Simulation summary

DFT (r2SCAN) predicts that AlGaAs2(001) contacted by Zn has a specific interface energy γ_i of 0.48 J/m². DFT (r2SCAN) predicts that AlGaN2(0001) contacted by Er5Ga3 has a specific interface energy γ_i of -0.46 J/m².